Simulation summary

Calculations on the gas-phase dissociative electron attachment e⁻ + ZrCl(OH)3 → ZrCl(OH)2 + OH⁻ with B2GP-PLYP-D3(BJ)//ωB97X-D3(BJ) (remark: not checked against measurements) yield a thermodynamic threshold energy at 0 K of 3.67 eV.
Calculations on the gas-phase dissociative electron attachment e⁻ + GeH2MeCl → GeHMeCl⁻ + H with B2GP-PLYP-D3(BJ)//ωB97X-D3(BJ) (remark: not checked against measurements) yield a thermodynamic threshold energy at 0 K of 1.39 eV.
Calculations on the gas-phase dissociative ionization e⁻ + SiH(NEt2)2 → SiH(NEt2)⁺ + NEt2 + 2 e⁻ with PBE0-D3(BJ)//ωB97X-D3(BJ) (remark: not checked against measurements) yield a thermodynamic threshold energy at 0 K of 9.86 eV.
Calculations on the gas-phase dissociative electron attachment e⁻ + Ru(acac)2(CO) → Ru(acac)(CO)⁻ + acac (acac: acetylacetonato) with B2GP-PLYP-D3(BJ)//ωB97X-D3(BJ) (remark: not checked against measurements; a ground state's spin is unsure) yield a thermodynamic threshold energy at 0 K of 2.55 eV.
With r2SCAN-D4//ωB97X-D3(BJ), we obtain for the gas-phase dissociative electron attachment e⁻ + BHMe → BH⁻ + CH3 (remark: not checked against measurements) a thermodynamic threshold energy at 0 K of 3.39 eV.
With PBE0-D3(BJ)//ωB97X-D3(BJ), we obtain for the gas-phase ion-pair formation e⁻ + BMe(OH2) → B(OH2)⁻ (as loosely held pieces) + CH3⁺ + e⁻ (remark: not checked against measurements) a thermodynamic threshold energy at 0 K of 8.30 eV.
Calculations on the gas-phase dissociative electron attachment e⁻ + ZrCl2(OH)2 → ZrCl(OH)2 + Cl⁻ with B2GP-PLYP-D3(BJ)//ωB97X-D3(BJ) (remark: not checked against measurements) yield a thermodynamic threshold energy at 0 K of 1.57 eV.
Calculations on the gas-phase dissociative electron attachment e⁻ + Si(OH)(OMe)3 → Si(OMe)3 + OH⁻ with ωB97M-V//ωB97X-D3(BJ) (remark: not checked against measurements) yield a thermodynamic threshold energy at 0 K of 4.24 eV.
Calculations on the gas-phase dissociative electron attachment e⁻ + Co(CO)(NO)(N2) → Co(CO)(N2)⁻ + NO with PBE0-D3(BJ)//ωB97X-D3(BJ) (remark: not checked against measurements) yield a thermodynamic threshold energy at 0 K of 0.99 eV.
With r2SCAN-D4//ωB97X-D3(BJ), we obtain for O⁻ production by DEA to gas-phase CrO2Cl with CrOCl as the neutral fragment (remark: not checked against measurements) a thermodynamic threshold energy at 0 K of 3.63 eV.
With B2GP-PLYP-D3(BJ)//ωB97X-D3(BJ), we obtain for the gas-phase dissociative ionization e⁻ + ZnEt2(PMe3) → ZnEt(PMe3) + C2H5⁺ + 2 e⁻ (remark: not checked against measurements) a thermodynamic threshold energy at 0 K of 10.89 eV.
With PBE0-D3(BJ)//ωB97X-D3(BJ), we obtain for the gas-phase dissociative ionization e⁻ + SiH(NHMe) → Si(NHMe)⁺ + H + 2 e⁻ (remark: not checked against measurements) a thermodynamic threshold energy at 0 K of 9.82 eV.
With r2SCAN-D4//ωB97X-D3(BJ), we obtain for the gas-phase dissociative electron attachment e⁻ + GeF(dmamp) → Ge(dmamp)⁻ (rearranged) + F (dmamp: 1-dimethylamino-2-methyl-2-propoxo) (remark: not checked against measurements) a thermodynamic threshold energy at 0 K of 5.43 eV.
With PBE0-D3(BJ)//ωB97X-D3(BJ), we obtain for the gas-phase ion-pair formation e⁻ + Si(vinyl)Cl → Si(vinyl)⁺ + Cl⁻ + e⁻ (remark: not checked against measurements) a thermodynamic threshold energy at 0 K of 7.80 eV.
Calculations on the gas-phase dissociative ionization e⁻ + GeH2(tBu) → GeH(tBu)⁺ + H + 2 e⁻ with r2SCAN-D4//ωB97X-D3(BJ) (remark: not checked against measurements) yield a thermodynamic threshold energy at 0 K of 10.15 eV.
With CCSD(T)//ωB97X-D3(BJ), we obtain for the gas-phase dissociative ionization e⁻ + InHMe → InH⁺ + CH3 + 2 e⁻ (remark: not checked against measurements) a thermodynamic threshold energy at 0 K of 9.09 eV.
With B2GP-PLYP-D3(BJ)//ωB97X-D3(BJ), we obtain for the reaction GeOBr2(g) + e⁻ → GeBr2⁻(g) + O(g) (remark: not checked against measurements) a thermodynamic threshold energy at 0 K of 1.84 eV.
Calculations on the reaction SnClI3(g) + e⁻ → SnClI2⁻(g) + I(g) with PBE0-D3(BJ)//ωB97X-D3(BJ) (remark: not checked against measurements) yield a thermodynamic threshold energy at 0 K of -1.55 eV.
With r2SCAN-D4//ωB97X-D3(BJ), we obtain for gas-phase AlH2⁺ production via e⁻ + AlH2(AsH3) → AlH2⁺ + AsH3 + 2e⁻ (remark: not checked against measurements) a thermodynamic threshold energy at 0 K of 7.81 eV.
With B2GP-PLYP-D3(BJ)//ωB97X-D3(BJ), we obtain for the gas-phase ion-pair formation e⁻ + Rh(Me-amd)(CO)2 → Rh(Me-amd)(CO)⁻ + CO⁺ + e⁻ (Me-amd: N,N'-dimethylacetamidinato) (remark: not checked against measurements) a thermodynamic threshold energy at 0 K of 15.12 eV.
With B2GP-PLYP-D3(BJ)//ωB97X-D3(BJ), we obtain for the gas-phase dissociative ionization e⁻ + BMe2(NSi2H6) → BMe(NSi2H6)⁺ + CH3 + 2 e⁻ (remark: not checked against measurements) a thermodynamic threshold energy at 0 K of 9.61 eV.
With ωB97M-V//ωB97X-D3(BJ), we obtain for the gas-phase dissociative electron attachment e⁻ + ZrMeCl2 → ZrCl2⁻ + CH3 (remark: not checked against measurements) a thermodynamic threshold energy at 0 K of 1.62 eV.
With CCSD(T)//ωB97X-D3(BJ), we obtain for the gas-phase dissociative electron attachment e⁻ + AsF2Br → AsF2 + Br⁻ (remark: not checked against measurements) a thermodynamic threshold energy at 0 K of -0.44 eV.
With r2SCAN-D4//ωB97X-D3(BJ), we obtain for the gas-phase ion-pair formation e⁻ + MgCl(NHMe) → MgCl⁻ + NHMe⁺ (rearranged) + e⁻ (remark: not checked against measurements) a thermodynamic threshold energy at 0 K of 7.65 eV.
Calculations on the gas-phase ion-pair formation e⁻ + Si(NMe2) → Si⁺ + NMe2⁻ + e⁻ with B2GP-PLYP-D3(BJ)//ωB97X-D3(BJ) (remark: not checked against measurements) yield a thermodynamic threshold energy at 0 K of 11.47 eV.
With ωB97M-V//ωB97X-D3(BJ), we obtain for the gas-phase dissociative ionization e⁻ + InMeBr → InMe + Br⁺ + 2 e⁻ (remark: not checked against measurements) a thermodynamic threshold energy at 0 K of 13.90 eV.
With CCSD(T)//ωB97X-D3(BJ), we obtain for the gas-phase dissociative electron attachment e⁻ + SiF3(NMe2) → SiF2(NMe2)⁻ + F (remark: not checked against measurements) a thermodynamic threshold energy at 0 K of 5.27 eV.
With r2SCAN-D4//ωB97X-D3(BJ), we obtain for the process NbH(g) + e⁻ → Nb⁺(g) + H(g) + 2e⁻ (remark: not checked against measurements; an atom's spin-orbit lowering may be too small) a thermodynamic threshold energy at 0 K of 9.67 eV.
With r2SCAN-D4//ωB97X-D3(BJ), we obtain for the gas-phase dissociative electron attachment e⁻ + SbMe2(SMe) → SbMe2⁻ + SMe (remark: not checked against measurements) a thermodynamic threshold energy at 0 K of 1.69 eV.
Calculations on SiHBr2⁺ formation from gas-phase SiH2Br2 (e⁻ + SiH2Br2 → SiHBr2⁺ + H + 2e⁻) with PBE0-D3(BJ)//ωB97X-D3(BJ) (remark: not checked against measurements) yield a thermodynamic threshold energy at 0 K of 11.30 eV.
Calculations on the gas-phase dissociative electron attachment e⁻ + CuCp(PF3) → Cu(PF3) + Cp⁻ with ωB97M-V//ωB97X-D3(BJ) (remark: not checked against measurements) yield a thermodynamic threshold energy at 0 K of 2.07 eV.
With B2GP-PLYP-D3(BJ)//ωB97X-D3(BJ), we obtain for the gas-phase ion-pair formation e⁻ + CH3CO → CMe⁺ + O⁻ + e⁻ (parent molecule: acetyl radical) (remark: not checked against measurements) a thermodynamic threshold energy at 0 K of 14.94 eV.